DFT results

crystal  system  theory  remark  log10(k_rev/s⁻¹) with zero-point energy correction at 125 °C  log10(k_rev/s⁻¹) with zero-point energy correction at 400 °C
N-vacancy defect near the interface between SiO₂ and GaN(11̄00)  3.3 Å into the GaN from interface 1, total charge +1, reaction: the N vacancy + H2 → 2 H on its cations  r2SCAN + transition-state theory with a kT/h prefactor  one path at one site in one model; not checked against measurements  -1.5  4.6
a Si dangling bond (backed by two Si and one O) near the interface of SiO2 on Si(001) (model 3)  0.7 Å into the Si from interface 2, total charge 0, reaction: Si• + H2O → Si-OH + H  r2SCAN + transition-state theory with a kT/h prefactor  one path at one site in one model; the bonds that change differ from those named; the released atom ends up bonded, not free; only one step of a longer route, starting from an intermediate; not checked against measurements  2.3  6.9
SiO₂ on Si₀.₅Ge₀.₅(001) pseudomorphic to Si  Si dangling bond (backed by two Si and one Ge, a centre of the Pb family) near the interface, 0.9 Å into the Si0.5Ge0.5 from interface 1, total charge 0, reaction: Si• + NH3 → Si-NH2 + H  RPBE + transition-state theory with a kT/h prefactor  one path at one site in one model; the bonds that change differ from those named; the released atom ends up bonded, not free; may include a change elsewhere in the stack; the products have a lower arrangement; not checked against measurements  8.5  10.5
Ge dangling bond backed by two Si and one Ge near the interface of SiO₂ on relaxed Si₀.₇₅Ge₀.₂₅(001)  0.9 Å into the Si0.75Ge0.25 from interface 1, total charge 0, reaction: Ge• + HF → Ge-F + H  RPBE + transition-state theory with a kT/h prefactor  one path at one site in one model; the released atom ends up bonded, not free; the products have a lower arrangement; not checked against measurements  4.9  8.4